{"formula": "WMo2Te6", "sg": "P-6m2", "case": "neutral tellurium-site vacancy (V_Te) (site 2 of 3), 36-atom cell, chemical potentials of the pure elements", "xc": "r2SCAN+rVV10", "defect formation energy [eV]": 2.97}
{"formula": "Ga2Al4N3As3", "sg": "P3m1", "case": "neutral N vacancy (next to 4 Al), 36-atom cell, from the pure elements", "xc": "r2SCAN", "defect formation energy [eV]": 3.69}